Computed values

Within PET-OMat-S (machine-learned potential), an Ag_Ca center in orthorhombic calcium orthostannate (Ca2SnO4) (Pbam, orthorhombic) (site fraction 1/8) is found to have a substitution energy of 6.47 eV.